formula, system, theory, remark, internuclear distance of the oxygen-chromium bond [Å], z coordinate relative to the highest non-hydrogen atom of the slab without adsorbate [Å]
α-cristobalite SiO2(101) slab with single (Q3) silanols at a coverage of 4.9 nm⁻², "O atom (in CrHO3; bonded to Cr; one of 2 alike) of the adsorbed product of the step O-CrO2Cl* + H2O → O-CrO2(OH)* + HCl (earlier: CrO2Cl2 binds at O-H and loses Cl as HCl), θ = 0.61 nm⁻²", r2SCAN+rVV10, the product may have lower forms, 1.56, 2.7